We ran DFT-r2SCAN on NpU<sub>3</sub>Na<sub>3</sub>N<sub>8</sub> (#166) and found that its electron density of states mass is 8.9 m_e, its effective density of conduction states at 300 K is 6.7e+20 per cm³, its distance to the next conduction band of its spin is 0.00 eV, its distance to the conduction bottom of the other spin is 0.13 eV, its hole mass is 10 m_e and its hole density of states mass is 8.5 m_e.

When K3Np2PuS6 (C2/m) is calculated with r2SCAN+rVV10, the electron density of states mass is 6.3 m_e, the effective density of conduction states at 300 K is 3.9e+20 per cm³, the distance to the next conduction band of its spin is 0.00 eV, the distance to the conduction bottom of the other spin is 0.64 eV, the hole mass is 2.2 m_e and the hole density of states mass is 3.4 m_e.

When PrOF (#166) is calculated with DFT-r2SCAN, the electron density of states mass is 4.7 m_e, the effective density of conduction states at 300 K is 2.5e+20 per cm³, the distance to the next conduction band is 1.39 eV, the hole mass is 2.6 m_e, the hole density of states mass is 7.9 m_e and the effective density of valence states at 300 K is 5.6e+20 per cm³.

When CuGdBaTe<sub>2</sub>Se (#63) is calculated with r2SCAN+rVV10, the electron density of states mass is 0.56 m_e, the effective density of conduction states at 300 K is 1e+19 per cm³, the distance to the next conduction band of its spin is 0.54 eV, the hole mass is 0.56 m_e, the hole density of states mass is 0.68 m_e and the effective density of valence states at 300 K is 1.4e+19 per cm³.